[r2SCAN meta-GGA] LaIr3Ge2 (space group P6/mmm): volume = 17.7 Å³ per atom
[r2SCAN+rVV10] K2TaNiSe4 (space group C2/c), V_Ta^{0}: change of the net moment by a vacancy = -1 μB
[r2SCAN meta-GGA] half-Heusler TiRhSn: volume = 19.4 Å³ per atom
[HSE06 hybrid DFT] Cu2CdGeSe2S2 (space group C2): calculated band gap = 1.20 eV
[r2SCAN meta-GGA] Ta7Mo (space group Cmmm) (remark: 60% if the elements aren't told apart): share of the equilibrium shape on its main form of face = 23.7 %
[r2SCAN+U+rVV10] O'3-NaNiO2 (space group C2/m): energy of formation = -1.35 eV per atom
[r2SCAN meta-GGA] La2AlGe (space group Amm2): energy of formation = -0.75 eV per atom
[r2SCAN meta-GGA] SmTiCo11(112) (space group Imm2): surface energy = 2.29 J/m²
[r2SCAN meta-GGA] MgSnO3 (space group R32): shear modulus = 87 GPa, Young's modulus = 223 GPa
[r2SCAN+rVV10] Mg2RhCu3(11-23) (space group R-3m): work function = 4.18 eV
[r2SCAN+rVV10] Ag16Cd7RhGe8Te8Se24 (space group P1): largest atomic moment = 0.53 μB, magnetisation = 0.00 T, lead of parallel spins over the best other order = -3 meV per magnetic atom
[r2SCANh] Al2SiSe (space group I-42d): calculated band gap = 1.89 eV
[r2SCAN+rVV10] MgHgCd2Se4 (space group I-42m): energy of formation = -0.78 eV per atom
[r2SCAN meta-GGA] Pb5Zr2Ti3O15(100) (space group Pmm2): surface energy = 0.85 J/m²
[r2SCAN+rVV10] TlIn5Se7(10-2) (space group P2_1/m): surface energy = 0.41 J/m²
[r2SCAN meta-GGA] Gd2Mn2O7 (space group Fd-3m): bulk modulus = 207 GPa
[r2SCAN+rVV10] NaSbP2S6(10-2) (space group P2_1): surface energy = 0.28 J/m²
[r2SCAN+rVV10] MoSi2-type Zr2Pd(107) (space group I4/mmm): work function = 3.82 eV
[RPBE] Pd4Ge (space group P-1) (remark: on (1−11)): double layer's capacitance in RPBE = 15.6 μF/cm², potential of zero charge in RPBE = 0.06 V
[DFT (PBEsol)] Zr5CN4 (space group R-3m): shear modulus = 166 GPa, Young's modulus = 410 GPa
[r2SCAN+rVV10] Sc8Te (space group P-62m): bulk modulus = 62 GPa
[r2SCAN meta-GGA] Pt5GaP (space group P4/mmm): density = 16.94 g/cm³, energy above competing phases = -15 meV/atom, cohesive energy = 5.44 eV/atom, states at Fermi level = 0.14 per eV per atom
[r2SCAN meta-GGA] Nb2Co3Ge(10-12) (space group P6_3/mmc): surface energy = 2.47 J/m²
[r2SCAN+rVV10] tetradymite-type Bi2Te2Se (space group R-3m): volume = 33.2 Å³ per atom